DFT results

At the r²SCAN+rVV10 level, the monoclinic SmSb3Se6(001) surface (space group P2_1/m, #11) shows a specific surface energy of 0.26 J/m^2.